Simulation summary

BeCdSn2P4 (beryllium cadmium tin phosphide) [I-4, #82], (100) surface plane, 11.3 Å thick film | HSE06@PBE | computed band gap 1.49 eV
zinc silicon nitride(11-20) surface [P3m1, #156], 4.6 Å thick film | PBEsol | electron affinity 4.45 eV